When a V atom (in Cl2OV; bonded to O and 2 Cl, and to N of the surface) of the adsorbed product of the step N-H* + VOCl3 → N-VOCl2* + HCl on β-Si3N4(0001) with 6.0 NH2 and 6.0 NH per nm² (coverage 0.67 per nm²) is calculated with PBEsol ΔSCF on r2SCAN+rVV10 geometries (remark: not checked against measurements; the product may have lower forms; less sure, as electrons probably drifted into a level that the hole pulls down; less sure for a transition metal in a compound), the V 2p3/2 XPS peak shift on the binding-energy scale (zero at V bonded to O and 3 Cl in gas-phase VOCl$_3$) is -4.18 eV.